| crystal | symmetry | case | theory | remark | result |
|---|---|---|---|---|---|
| Rb2CaMgSb2 | P-4m2 | - | PBEsol | - | CBM effective mass 0.16 m₀ |
| Rb2SeO2F4 | I4/mmm | - | r2SCAN+D3(BJ) | - | wavenumber of the lowest-lying optical phonon at the Brillouin zone centre (negative if imaginary) 74.22 cm^-1; mean electronic dielectric constant ε∞ 2.186; n∞ (orientational average) 1.479; signed birefringence (nε − nω) 0.023 |
| PdF4 | Fdd2 | +2.4% biaxial strain in the (001) plane | PBEsol | doubtful | ε(0) 6.1 |
| Rb2SnMg2Te4 | C2/m | - | LDA | doubtful | hole eff. mass (directional harmonic avg.) 0.677 m₀ |
| KSbS2 | C2/c | uniaxially strained by -0.75% along [010] | r2SCAN | - | maximum first-shell S–neighbour separation r_max 2.773 Å; avg. transverse strain εT 0.166 % |
| BaCa3S4 | Cmmm | - | PBEsol+D3(BJ) | doubtful: it includes the strain energy of another functional's geometry | E_f -2.28 eV atom⁻¹ |
| CsLiMgS2 | I-4m2 | - | PBEsol | - | E_f -1.42 eV atom⁻¹ |
| PdZn5 | P-62m | - | r2SCAN | - | ρ0λ along c 8.343 10⁻¹⁶ Ω m² |
| ScZnAsO | R-3m | - | PBEsol | - | Voigt–Reuss–Hill shear modulus 52.09 GPa; VRH Young's modulus 133.5 GPa; elastic constant C11 162.1 GPa; elastic constant C12 71.63 GPa; elastic constant C13 64.46 GPa; elastic constant C33 194.9 GPa |
| V2CoSi2 | Immm | - | r2SCAN | - | E_f -0.46 eV atom⁻¹ |
| NaGaIn2F6 | R-3m | - | r2SCAN | - | CBM effective mass 0.47 m₀ |
| PbSnSSe | P2/m | - | LDA | without LO-TO splitting | highest-frequency Γ mode without LO–TO splitting 212 cm^-1 |
| SrAuSi3 | I4mm | - | r2SCAN | - | resistivity ρ at 300 K 23.1 micro-ohm cm |
| LuScIn2 | P4/mmm | - | PBEsol | - | volume 22.7 A^3/atom |
| ZrPd2P2 | P-3m1 | - | LAK | - | volume 17.2 A^3/atom |
| Nb4AlSnC2 | P-6m2 | - | PBEsol | - | resistivity ρ at 300 K 22.2 micro-ohm cm |
| Na2MnSnI6 | R3 | - | MACE-MPA-0 (machine-learned potential) | - | volume 38.4 A^3/atom |
| V2Ni | C2/m | - | HSE06 | - | density of states within about 0.4 eV of the Fermi energy 0.718 states/eV per atom; highest Gamma-point phonon wavenumber of the calculated cell 344.3 cm^-1 |
| Co3Rh | Pm-3m | on the lattice of Ir3Rh | SCAN | - | magnetic moment per atom 1.75 Bohr magnetons per atom |
| KHg2-type SrAl2 | - | - | PBEsol | - | resistivity ρ at 300 K 27.6 micro-ohm cm |
| YRhC2 | Amm2 | -2% uniaxial strain along [010] | LDA+SOC | - | density of states within about 0.2 eV of the Fermi energy 0.202 states/eV per atom |
| TaNi5 | Cmmm | under biaxial strain of -1.5% in the (001) plane | AM05 | - | density of states within about 0.2 eV of the Fermi energy 0.789 states/eV per atom |
| LaAuZn2Ga | I4mm | - | PBEsol | - | calculated bandgap 0.00 eV |
| MoS3 | Imma | -2% biaxial strain in the (001) plane | PBEsol | - | density of states within about 0.2 eV of the Fermi energy 0.712 states/eV per atom; strain energy 7.500 meV/atom; average in-plane stress (σxx + σyy)/2 (tensile > 0) -3.146 GPa |